formula	system	functional	remark	excess energy over bulk rutile (P42/mnm) and free HCl and H2O at 0 K [meV per cation]	E_rel of the parent bulk (ref. bulk rutile, P42/mnm) [meV per cation]
freestanding anatase (I41/amd) TiO2 (100) slab with 8 cation layers	2×1 (72 Å²), 2×[O ⟶ 2 Cl] on each face	r²SCAN+rVV10	not checked against measurements; these methods wrongly put other TiO2 phases below rutile	104.0	-4.3